{"compound": "(111) face of bare copper", "system": "ordered monolayer of the sulfonic acid C12H26O3S (R-SO3H → RSO3* + ½ H2, R = dodecyl), 5.21 molecules per nm², 2 per cell", "method": "optB88-vdW on rev-vdW-DF2 geometries", "remark": "not checked against measurements", "energy of reaction per attached molecule starting from the unfunctionalised substrate and the gas (negative if downhill) [eV]": -2.41}